Crystal, Space group, System, Functional, Remark, Result
monoclinic HfO2, P21/c, "F on O's site next to La on Hf's site, charge -1, spin 1/2, on the O site with 3 Hf at a mean 2.08 Å, about C1 symmetry, nucleus: Hf with 7 O at 2.04 to 2.25 Å, 5.62 Å from the atom with the most spin", DD-PBE0 on HSE06 geometries, "hardly checked against measurements for such a metal; this charge is never the stable one; the orbital term is left out, and may be large; the isotropic part lacks core polarization", isotropic hyperfine coupling constant of ¹⁷⁷Hf 17.4 MHz; axial part (A∥ − A_iso)/2 of the ¹⁷⁷Hf hyperfine tensor -0.43 MHz
"SiO2(101) (α-cristobalite, 4.9 single silanols/nm²)", -, "reaction O-Si(NMe2)3* + NH3 → O-Si(NH2)(NMe2)2* + HNMe2 (co-reactant's ligand exchange; following O-H* + Si(NMe2)4 → O-Si(NMe2)3* + HNMe2; the grafted Si is bonded to one O of the surface), 1.63 nm² surface cell", HSE06-D3(BJ)//r2SCAN+rVV10 with a CCSD(T) cluster correction, r2SCAN+rVV10 missed its lab check on barriers; a higher saddle may lie on the way, reaction barrier with respect to the adsorbed initial state 1.50 eV; transition-state energy relative to the separated reactants 0.90 eV; reverse activation energy relative to the adsorbed products 1.44 eV
amorphous Al2O3 on amorphous In3GaZn2O8, -, O atom (bonded to 3 Al at 1.79 to 1.82 Å; 2.4 Å from the defect's centre; 5.0 Å into the amorphous Al2O3 from the interface) at an O vacancy (charge +2; 4.2 Å into the amorphous Al2O3 from the interface) in a stack, PBEsol ΔSCF on HSE06 geometries, atoms' shifts narrowly missed their lab check; one small model of the interface; includes a wider rearrangement of the stack; an unsure alignment, "core-level shift (CLS) of O 1s from its mean binding energy inside the pristine (defect-free) amorphous Al2O3 0.98 eV; initial-state O 1s CLS vs. the mean line of the defect-free a-Al2O3 interior 0.91 eV; total minus initial-state O 1s BE shift, both measured from the mean line inside the amorphous Al2O3 with the defect absent 0.07 eV"
ZrSi2, Cmcm, "vanadium diffusion by exchange with a vacancy, on Zr's site, paired with a Zr vacancy, axes c < a < b", RPBE on r2SCAN geometries, not checked against measurements, solute–vacancy binding energy (positive = attractive) 0.32 eV
cubic Y2O3, Ia-3, "Ca on Y's site next to F on O's site, charge +1, spin 1/2, on the Y site with 6 O at a mean 2.28 Å, about C1 symmetry, nucleus: Ca with 5 O at 2.28 to 2.48 Å and 1 F at 2.43 Å, part of the defect, 2.48 Å from the atom with the most spin", PBEsol on HSE06 geometries, -, ⁴³Ca nuclear quadrupole coupling constant -4.39 MHz; Voronoi atomic spin population ρ -0.001 electrons
a single Ta adatom on Mg(0001), -, -, r2SCAN+rVV10, -, "nearest-neighbor Mg distance at the lowest-energy site 2.76 Å; height above the topmost atom of the clean surface at the most stable adsorption site 1.83 Å; abs(μ_spin) on the adatom (Hirshfeld, lowest site) 3.28 μB"
Si, Fd-3m, "periodically ordered alloy containing 1 Se_Si per 16 Si lattice sites, cell formula Si15Se, SG R3m, charge 0, shear plane (111), shear direction [11-2], other σij = 0", r²SCAN, "the structure may change to another form before the highest stress; the cell distorts with no load, and only one orientation of that was followed; a metastable form, as the cell has a lower one with no load", volume strain εV under 33.2% applied shear strain -3.8 %; volume strain εV under 36.8% applied shear strain -4.7 %; volume strain εV under 37.6% applied shear strain -5.4 %; volume strain εV under 38.5% applied shear strain -5.8 %; volume strain εV under 39.4% applied shear strain -6.1 %; volume strain εV under 40.2% applied shear strain -6.4 %
the reaction CHCCHCC* → CCCHCC* + H* on Al/Co-terminated CoAl(110) precovered with 3.3 I per nm², -, 0.91 nm² cell, RPBE//rev-vdW-DF2, "the barrier may be too high, as the path starts above the reactants' lowest state", "activation energy (Ea) relative to the adsorbed reactant state 1.25 eV; reverse activation barrier from the separately adsorbed products 1.01 eV; transition-state destabilisation relative to the clean surface, both energies referenced to the gas (positive = less stable) 1.18 eV"
β-Si3N4(0001) surface terminated with 6.0 F and 6.0 NH per nm², -, "ligand transfer F* + AlCl(CH3)2 → CH3* + AlFCl(CH3), which hands CH3 to a top Si atom (originally bonded to 3 N and 1 F), surface unit cell of 1.50 nm²", transition-state theory on r2SCAN+rVV10, this method missed its lab check on barriers; a higher saddle may lie on the way, "log10 of the gas-surface reaction rate per open site in s⁻¹ at 1 Torr and 150 °C, gas phase as the initial state -12.5; log10 of the gas-surface reaction rate per open site in s⁻¹ at 1 Torr and 250 °C, gas phase as the initial state -10.3; log10 of the gas-surface reaction rate per open site in s⁻¹ at 1 Torr and 350 °C, gas phase as the initial state -8.9; log10 of the kinetic constant in s⁻¹ for the adsorbed molecule passing over the barrier at 150 °C -10.0; log10 of the kinetic constant in s⁻¹ for the adsorbed molecule passing over the barrier at 250 °C -5.9; log10 of the kinetic constant in s⁻¹ for the adsorbed molecule passing over the barrier at 350 °C -3.2"
layered hexagonal (held flat) ZnO with Be on 25% of the cation sites, -, "clamped to the wurtzite phase's (0001) plane at -3% biaxial strain, one quasi-random Zn36Be12O48 cell", HSE06 on r2SCAN+rVV10 geometries, not checked against measurements, total energy relative to the wurtzite-structure film 261.2 meV per formula unit
clean wurtzite ZnO(10-10) slab, -, "ordered monolayer of the phosphonic acid C6H6F9O3P (R-PO(OH)2 → RPO3H* + H*, R = 1H,1H,2H,2H-perfluorohexyl, H* on a surface anion)", optB88-vdW on rev-vdW-DF2 geometries, "not checked against measurements; a small difference, which magnifies errors", "incremental reaction energy per added molecule (1.99 → 2.39 nm⁻², negative if exothermic) -3.8 eV; incremental reaction energy per added molecule (2.39 → 2.98 nm⁻², negative if exothermic) -4.5 eV"
gas-phase dissociative electron attachment e⁻ + YH(tBu)2 → YH(tBu)⁻ (rearranged) + tBu, -, -, PBE0-D3(BJ)//ωB97X-D3(BJ), not checked against measurements, thermochemical onset at 0 K 1.66 eV
zinc-blende GaAs, F-43m, "As on Ga's site next to Ga on As's site, charge +1, spin 1/2, about Cs symmetry, nucleus: As with 4 Ga at 2.45 to 2.46 Å, 3.97 Å from the atom with the most spin, mean of 2 alike", HSE06, probably depends on the cell's size; sensitive to the k-mesh; the isotropic part lacks core polarization; in a test radical the isotropic part was over 25% off the all-electron value, "⁷⁵As isotropic hyperfine coupling constant a_iso 4.75 MHz; b(⁷⁵As) (anisotropic hf term, A∥ = a + 2b) 8.74 MHz"
thermal atomic layer deposition of RuAl from RuH2(PF3)4 followed by Al(C2H5)3 on the mixed Al/Ru-terminated RuAl(110) surface, -, "doses: 10 Pa for 2 s then 100 Pa for 10 s, with 5 s purges", a mean-field microkinetic model on rev-vdW-DF2 (worse than guessing on published processes), "this model missed its lab check; growth from the precursor alone may be false; unlimited, CVD-like growth from an endless supply of gas, off the film's composition, with solid AlF3 favoured; the co-reactant alone keeps depositing its own metal; the precursor alone deposits more if its residues can form a compound", net Al gain per ALD cycle at a substrate temperature of 300 °C 0.00 atoms/nm²; net Ru gain per ALD cycle at a substrate temperature of 300 °C 0.36 atoms/nm²
the intermediate in the aqueous cleavage of the Si-O bond of SiH(SiH3)2-OH (a cluster model of silicon) by acid hydrolysis with H3O⁺, -, "3 further explicit waters, etchant at 1 mol/L, associative path; at this point: adduct", ωB97M-V/SMD//B3LYP-D4, -, Si-O WBO (bond to leaving group) 0.25; intrinsic atomic orbital (IAO) charge on the Si center 0.60 e; leaving-oxygen IAO charge -0.73 e
interstitially incorporated Cu close to where the SiO2 film meets the Si(001) substrate in model 2, -, "2.7 Å into the Si from interface 1, bonded to 1 O + 6 Si at charge +1, bonded to 1 O + 1 Si at charge -1, Fermi level at the VBM of Si, against fcc Cu", HISS, one site in one model; a hybrid's energy for a metal is a doubtful reference; not checked against measurements, "formation energy, charge state +1 0.65 eV; formation energy, charge state 0 2.06 eV"
one Si atom on a free-standing hexagonal BN monolayer with one N atom and its three nearest neighbours removed and each of the 6 pore-edge atoms saturated by one H, -, -, transition-state theory on RPBE-D3(0) on r2SCAN+rVV10 geometries, "not checked against measurements; the atom probably desorbs more easily than it passes; assumes that the spin changes freely; rough, by a factor of ten or more; no tunnelling", "base-10 logarithm of the through-sheet barrier-crossing rate in s⁻¹ (from the landing position, 25 °C) -10.1; base-10 logarithm of the through-sheet barrier-crossing rate in s⁻¹ (from the landing position, 400 °C) 2.1"
lone Y ad-atom on Mo(110), -, -, GGA-PBEsol, the same calculation in r2SCAN+rVV10 missed its lab check on metal adatoms, "E_ads (vs. isolated atom, negative = bound) -5.400 eV"
tetragonal SrTiO3, I4/mcm, "Pt on Ti's site, charge -1, spin 1/2, about C1 symmetry, nucleus: O with 1 Ti at 1.81 Å, 1 Pt at 2.17 Å and 3 Sr at 2.53 to 2.91 Å, 2.17 Å from the atom with the most spin", PBEsol on HSE06 geometries, some of the distortion may be the host's own, isotropic ¹⁷O hyperfine constant A_iso -111 MHz; anisotropic part b of the ¹⁷O hyperfine interaction (A∥ = a_iso + 2b) -16.3 MHz; ¹⁷O quadrupolar coupling constant CQ -3.70 MHz; Voronoi atomic spin population ρ 0.114 electrons
a-Al2O3/bixbyite In2O3(001), -, O atom (bonded to 1 W at 1.77 Å and 1 In at 2.19 Å with an angle of 147°; bonded to the added W; 0.6 Å into the bixbyite In2O3 from the interface) at W on In's site with added H (charge +3; spin moment 1 μB; at the interface) in a stack, r2SCAN ΔSCF on HSE06 geometries, atoms' shifts narrowly missed their lab check; one small model of the interface; the mean of any spin-split line; includes a wider rearrangement of the stack, core-level O 1s binding-energy shift (relative to the mean line inside the bixbyite In2O3 without the defect) 2.01 eV
Ge(111) surface with each topmost Ge atom bonded to one H atom, -, "etch step (*Ge)GeH3 + H2O(g) → *GeH + GeH3(OH)(g) (H2O breaking the last Ge-Ge back bond), 1.25 nm² supercell", RPBE//r2SCAN+rVV10, not checked against measurements, adsorption energy E_ads before reaction (negative = exothermic) 0.15 eV; reaction energy ΔEr (free reactants → free products) 0.33 eV; ΔE_rxn from isolated reactants to adsorbed products (before desorption) 0.50 eV; energy required to desorb the volatile reaction product -0.17 eV
Ti2CN, I4_1/amd, "indium-for-nitrogen substitution (InN), ordered phase of the alloy", optB86b-vdW on r2SCAN geometries, not checked against measurements, "In impurity formation energy, referenced to bulk In and N2 9.72 eV"
C, Fd-3m, "Be on C's site next to Be on C's site, in its lowest form at each charge", DD-r2SCAN, -, "lowest principal elastic dipole moment at charge 0 (positive sign: defect expands the lattice) 1.7 eV; median of the three elastic dipole tensor eigenvalues for the defect with charge 0 (positive when the crystal tends to expand) 25.4 eV; P1 in the 0 charge state (elastic dipole principal values ordered P1 ≥ P2 ≥ P3, positive for dilatation of the crystal) 25.4 eV"
"cleavage of B-O in B(OH)F-OSi(OH)3 (cluster model for borosilicate glass) by 2 × HF, in water", -, "with 3 extra water molecules treated explicitly, 1 mol L⁻¹ preassembled etchant, via an associative pathway", PBE0-D3(BJ)/SMD//B3LYP-D4, "this method missed its lab check; the change with temperature is unreliable; rough, as its top isn't a saddle; a lower path may exist", log10 of the Eyring rate constant per bond (s⁻¹) at 80 °C and 1 M preassociated etchant 5.1